First-principles data

Na2AgCuI4 [#111]
functional: PBE+D3
formation energy: -0.86 eV/atom

ZrTiV2Si8 [C222]
functional: SCAN
remark: doubtful: it includes the strain energy of another functional's geometry
formation energy: -0.42 eV/atom

GeBi2S2Te2 [R3m], sheet, 1 layer
functional: rev-vdW-DF2
remark: doubtful: it includes the strain energy of another functional's geometry
formation energy: -0.17 eV/atom

CuScSe2 [#122]
functional: DFT (LDA)
remark: doubtful: it includes the strain energy of another functional's geometry
formation energy: -0.92 eV/atom

BeTe [F-43m]
functional: DFT (LDA)
remark: doubtful: it includes the strain energy of another functional's geometry
formation energy: -0.22 eV/atom

Be3La2P4 [#187]
functional: SCAN
remark: doubtful: it includes the strain energy of another functional's geometry
formation energy: -0.82 eV/atom

PtPdSi2 [Pmn21]
functional: DFT (PBE)
remark: doubtful: it includes the strain energy of another functional's geometry
formation energy: -0.58 eV/atom

NbP [#109]
functional: DFT (PBEsol)
formation energy: -1.10 eV/atom

CdZnSe2 [Cm]
functional: DFT (PBE)
remark: doubtful: it includes the strain energy of another functional's geometry
formation energy: -0.63 eV/atom

PtNi3Al4 [#123]
functional: SevenNet-l3i5 (machine-learned potential)
formation energy: -0.75 eV/atom

Sn2Si3Ge3C2 [P3m1]
functional: AM05
remark: doubtful: it includes the strain energy of another functional's geometry
formation energy: 0.45 eV/atom

Li2AgSn [#216]
functional: PET-OMAD-S (machine-learned potential)
formation energy: -0.40 eV/atom